Calculated properties

Q: What does MACE-MPA-0 (machine-learned potential) give for NbRu2Co3 (P3m1) (remark: without LO-TO splitting)?
A: The maximum zone-center phonon frequency (no LO-TO splitting) is 253 1/cm.